Computed values

We ran PBEsol ΔSCF on r2SCAN geometries on interstitial O in cubic Y2O3 in Ia-3 (charge +2, atom: Y with 7 O at 2.15 to 2.72 Å, 2.5 Å from the defect) (remark: such values missed their lab check, which had only other elements) and found that its core-level Y 3d binding-energy shift (relative to the same site in the perfect crystal) is 0.74 eV and its core-level Y 3d binding-energy shift (relative to the mean over Y's sites in the perfect crystal) is 0.82 eV.